crystal  symmetry  theory  result
Au<sub>2</sub>La<sub>6</sub>Ru  #14  r2SCAN  DOS at the Fermi level (SOC included) 0.98 per eV per atom
C<sub>4</sub>Hf<sub>5</sub>Ta  #12  r2SCAN  DOS at the Fermi level (SOC included) 0.48 per eV per atom; SOC-corrected cohesive energy 7.63 eV per atom
CaSb<sub>6</sub>Y<sub>5</sub>  #12  r²SCAN+rVV10  DOS at the Fermi level (SOC included) 0.22 per eV per atom
TaZn<sub>16</sub>  #63  r2SCAN  DOS at the Fermi level (SOC included) 0.20 per eV per atom; SOC-corrected cohesive energy 1.86 eV per atom
AgAu4Ge  Amm2  r2SCAN  DOS at the Fermi level (SOC included) 0.28 per eV per atom
Ba<sub>2</sub>GaSb<sub>2</sub>  #72  r²SCAN+rVV10  DOS at the Fermi level (SOC included) 0.38 per eV per atom
BaF<sub>11</sub>Ta<sub>2</sub>  #72  r2SCAN  DOS at the Fermi level (SOC included) 0.07 per eV per atom
InSn<sub>2</sub>  #139  r2SCAN  DOS at the Fermi level (SOC included) 0.46 per eV per atom
In3Sn2  R-3m  r2SCAN  DOS at the Fermi level (SOC included) 0.49 per eV per atom
AuRh<sub>2</sub>Te<sub>3</sub>Y<sub>6</sub>  #12  r²SCAN+rVV10  DOS at the Fermi level (SOC included) 0.46 per eV per atom
BaSbSe<sub>3</sub>  #14  r²SCAN+rVV10  DOS at the Fermi level (SOC included) 0.06 per eV per atom
Ga<sub>6</sub>Pt<sub>4</sub>Sr  #187  r2SCAN  DOS at the Fermi level (SOC included) 0.37 per eV per atom
TlCuPdCl5  C2/c  r²SCAN+U+rVV10  DOS at the Fermi level (SOC included) 0.18 per eV per atom
Hf5MnCo6  Immm  r2SCAN  DOS at the Fermi level (SOC included) 0.35 per eV per atom; SOC-corrected cohesive energy 5.49 eV per atom
Sr2LaPtO6  Fm-3m  r2SCAN  DOS at the Fermi level (SOC included) 0.47 per eV per atom
AlAu<sub>8</sub>Mn<sub>2</sub>  #12  r2SCAN  DOS at the Fermi level (SOC included) 0.28 per eV per atom
CMoW  #14  r2SCAN  DOS at the Fermi level (SOC included) 0.50 per eV per atom
Y2HfCo  Pnma  r2SCAN  DOS at the Fermi level (SOC included) 1.04 per eV per atom; SOC-corrected cohesive energy 4.71 eV per atom
Au<sub>6</sub>Ce<sub>3</sub>Sn<sub>5</sub>  #59  r2SCAN  DOS at the Fermi level (SOC included) 0.41 per eV per atom
Ag<sub>2</sub>CaMg<sub>2</sub>Sn<sub>2</sub>  #166  r2SCAN  DOS at the Fermi level (SOC included) 0.21 per eV per atom
Ti4CoAu  P4/mmm  r2SCAN  DOS at the Fermi level (SOC included) 0.55 per eV per atom
Pt<sub>3</sub>TiZn<sub>2</sub>  #123  r2SCAN  DOS at the Fermi level (SOC included) 0.34 per eV per atom; SOC-corrected cohesive energy 4.59 eV per atom
PPtSr  #198  r2SCAN  DOS at the Fermi level (SOC included) 0.20 per eV per atom
IrSc<sub>2</sub>Si  #38  r2SCAN  DOS at the Fermi level (SOC included) 0.62 per eV per atom; SOC-corrected cohesive energy 5.68 eV per atom